{"compound": "BaYCuSe3", "space_group": "P21/m", "method": "hybrid DFT (HSE06)", "calculated minimum direct band gap [eV]": 1.544}
{"compound": "rhombohedral ordered W₀.₅Mo₀.₅Se₂", "space_group": "R3m", "system": "neutral Mo on the Se site (site 4 of 4), 24-atom cell", "method": "PBEsol+DMFT", "highest long-lived on-site d-electron moment in the paramagnetic (PM) phase [μB]": 1.875, "maximum equal-time d-shell moment [μB]": 2.471}